Within GGA-PBEsol, Ra2SrAl2As4 in C2/m, monoclinic is found to have an average distance from the Ra site to its 14 nearest neighbors of 3.753 Å.
HfMo8 in I4/mmm, tetragonal was studied in PET-OMat-S (machine-learned potential), where its lowest zone-center optical phonon frequency (negative if imaginary) equals 116.1 1/cm.
Within SevenNet-l3i5 (machine-learned potential), NaAg3HfTe4 in P-43m is found to have a Hill shear modulus of 7.38 GPa, an E_VRH of 20.34 GPa, an elastic stiffness coefficient c11 of 37.47 GPa, an elastic stiffness coefficient c12 of 22.91 GPa, an elastic stiffness coefficient c44 of 7.45 GPa and a Poisson's ratio (Hill) of 0.378.
C6H10Cl4N4Pt in P-1, triclinic (at a pressure of 2 GPa) was studied in r²SCAN+rVV10, where its CBM effective mass equals 2.64 m_0.
Within r²SCAN, WPd6Ga in P4/mmm, tetragonal (biaxially strained by +2% in the (100) plane) is found to have an average volume per atom of 15.1 Å^3/atom.
RbMgCrBr6 in P312, trigonal was studied in PBEsol+U+SOC, where its maximum spin magnetic moment on a single atom equals 3.248 μB and its magnitude of the largest atomic orbital magnetic moment equals 0.019 μB.
CdI2-type SiS2 in P-3m1 was studied in HSE06+D3(BJ), where its theoretical Eg equals 2.25 eV.
Within HSE06, CuAuLi8 in I4_1/a, tetragonal (biaxially strained by +1% in the (001) plane) is found to have a density of states within about 0.4 eV of the Fermi energy of 0.325 states/eV per atom.
Within PET-MAD-S 1.6 (machine-learned potential), In3Ga3AsN5 in Pm, monoclinic is found to have a lowest zone-center optical phonon frequency (negative if imaginary) of 32.38 1/cm.
hexagonal tungsten carbide in P-6m2, hexagonal (uniaxial [11-20] strain of +1.5%) was studied in LAK, where its density of states within about 0.2 eV of the Fermi energy equals 0.120 states/eV per atom.
Within r²SCAN, ZrNb3Si2 in Fmm2 is found to have a theoretical Eg of 0.00 eV.
Within HSE06, CsMg4SbP2 in P4/mmm, tetragonal is found to have a B0 of 27 GPa.